Simulation summary

Compound  Space group  System  Theory  Unit cell dimension a [Å]  Unit cell dimension b [Å]  c-axis lattice parameter [Å]  Density ρ [g/cm^3]  Average nearest-neighbour interatomic distance [Å]  Smallest first-neighbour distance of silicon [Å]
GeSi2O6  C222, orthorhombic  -1.6% uniaxial strain parallel to [100]  GGA-PBE  5.085  9.127  5.748  2.799  1.635  1.617